Simulation summary

Compound	Space group	Method	Remark	Result
LaTi4Pd2	P42/mnm	r2SCAN	-	calculated bandgap 0.0 eV
BaAu2S2	I41/amd	r2SCAN	-	shear modulus μ 10 GPa; modulus of elasticity in tension 28 GPa
KFe2Ge4O11(OH)	P-1	r2SCAN+U	-	volume 11 Å3/atom
Na3Nb2Se6	P-31m	r2SCAN+rVV10	-	volume 25 Å3/atom
monoclinic barium gold indium oxide BaAuInO₄	C2/c, No. 15	r2SCAN	-	ρ_calc 7.57 g/cm³; E_hull (compound itself excluded from the hull) 86 meV/atom; atomisation energy per atom 4.35 eV per atom
tetragonal Mg-Sn compound Mg₃Sn	I4/mmm, No. 139	r2SCAN	-	formation enthalpy -0.1 eV per atom
Na4MoSe5	P-1	r2SCAN	-	formation enthalpy -0.9 eV per atom
VCuSi	P63/mmc	r2SCAN	-	formation enthalpy -0.3 eV per atom
orthorhombic copper nickel gallium sulfide CuNiGaS₃	C222₁, No. 20	r2SCAN	-	bulk modulus B0 82 GPa
orthorhombic Li₂Mg₂Ni₂IrO₈	Cmm2, No. 35	r2SCAN+U	-	net magnetization 0.0 μ_B/atom
monoclinic nickel titanium telluride Ni₂TiTe₃	P2₁/m, No. 11	r2SCAN+rVV10	the magnetic order is undecided	maximum local moment m_max 0.29 Bohr magnetons; FM stabilisation energy against the most favourable competing order -1.1 meV per magnetic atom
monoclinic strontium scandium indium antimonide Sr₃ScInSb₄	C2, No. 5	r2SCAN	-	formation enthalpy -1.0 eV per atom